Computed values

| Formula | Space group | Case | Functional | Remark | Calculated smallest direct gap [eV] |
|---|---|---|---|---|---|
| ordered Sb<sub>2</sub>S<sub>1.5</sub>Te<sub>1.5</sub> | No. 10 | sheet, number of layers: 2 | DFT-LDA | doubtful: the gap is so narrow that the bands may be crossed or inverted | 0.375 |